* Sn2SiGe5 [Cm]: r²SCAN largest normal-mode wavenumber at the simulation cell's Brillouin-zone center 358.1 cm-1, ΔH_mix relative to SnSi3 (Imm2) and SnGe3 (Imm2) 6.489 meV atom⁻¹
* Ca2Mg3InZn4 [C222]: PET-OMAD-S (machine-learned potential) largest normal-mode wavenumber at the simulation cell's Brillouin-zone center 269.8 cm-1, ΔH_mix relative to CaMg2Zn2 (I4/mmm) and CaIn2Zn2 (I4/mmm) -14.25 meV atom⁻¹
* monoclinic Ag2NaRbSe2Te4 [C2]: r²SCAN largest normal-mode wavenumber at the simulation cell's Brillouin-zone center 180.1 cm-1
* BaSrScSbO6 [Cm]: r²SCAN largest normal-mode wavenumber at the simulation cell's Brillouin-zone center 775.1 cm-1